Calculated properties

Compound & Symmetry & Theory & Result \\
\hline
LaMgAl & Imma, No. 74 & r2SCAN meta-GGA & elastic constant (C11) 103 GPa; elastic constant (C12) 24.4 GPa; elastic constant (C13) 29.0 GPa; elastic constant (C22) 101 GPa; elastic constant (C23) 28.2 GPa; elastic constant (C33) 104 GPa \\
NbMnFe$_{4}$ & F$\bar{4}$3m, No. 216 & r2SCAN meta-GGA & elastic constant (C11) 281 GPa; elastic constant (C12) 101 GPa; elastic constant (C44) 108 GPa \\
HfTiPd$_{4}$ & C2/m, No. 12 & r2SCAN meta-GGA & elastic constant (C44) 63.4 GPa; elastic constant (C55) 14.3 GPa; elastic constant (C66) 67.8 GPa; elastic constant (C15) 0.4 GPa; elastic constant (C25) -11.3 GPa; elastic constant (C35) -14.0 GPa \\
FePdSe$_{4}$ & C2/m, No. 12 & r²SCAN+rVV10 & elastic constant (C44) 48.1 GPa; elastic constant (C55) 31.3 GPa; elastic constant (C66) 11.3 GPa; elastic constant (C15) -18.3 GPa; elastic constant (C25) -2.6 GPa; elastic constant (C35) -24.9 GPa \\